{"formula": "ZnAlInSiN4", "sg": "I-4, no. 82", "xc": "SG4", "atomic volume [Å³/atom]": 11.4}
{"formula": "layered perovskite distrontium titanate", "case": "Gd on the Sr site (Gd_Sr), 1 of 10 replaced", "xc": "r²SCANh", "remark": "doubtful", "total spin moment per cell [μB]": 6.5, "maximum site-projected spin moment [μB]": 6.944}
{"formula": "AgCuSnTe3 (silver copper tin telluride)", "sg": "P21/m, no. 11", "xc": "DFT-PBEsol", "theoretical band gap [eV]": 0.00}
{"formula": "Cu4Zn2SiGeSe6Te2", "sg": "Pm, no. 6", "xc": "PET-MAD-S 1.6 (machine-learned potential)", "atomic volume [Å³/atom]": 22.8}
{"formula": "CsK2InCl6 (cesium potassium indium chloride)", "sg": "R3, no. 146", "case": "neutral In vacancy defect (Vac_In), 40-atom supercell", "xc": "HSEsol", "theoretical largest gap near EF [eV]": 2.460, "theoretical gap between the highest occupied and lowest unoccupied levels [eV]": 2.460, "total spin moment per cell [μB]": 3, "maximum site-projected spin moment [μB]": 0.456}
{"formula": "Y3AgGa12", "sg": "P4/mmm", "case": "neutral Y vacancy (site 1 of 2), 32-atom cell", "xc": "TM", "electronic DOS in a window of about ±0.4 eV centered on the Fermi energy [states/eV per atom]": 0.383}
{"formula": "NiBiTe (nickel bismuth telluride)", "sg": "Pmn21, no. 31", "case": "(110) surface plane, 12.7 Å thick", "xc": "MS-B86bl", "electronic DOS in a window of about ±0.2 eV centered on the Fermi energy [states/eV per atom]": 0.601}
{"formula": "ScHfPtPd", "sg": "F-43m", "case": "neutral Pt-on-Hf antisite, 32-atom cell", "xc": "optB86b-vdW", "electronic DOS in a window of about ±0.4 eV centered on the Fermi energy [states/eV per atom]": 0.653}